Computed values

MgSc2B6 (P6/mmm)
functional: DFT-r2SCAN
density of states within about 0.2 eV of the Fermi level: 0.189 states/eV per atom

WC-type molybdenum mononitride
functional: AM05+SOC
density of states within about 0.2 eV of the Fermi level: 0.547 states/eV per atom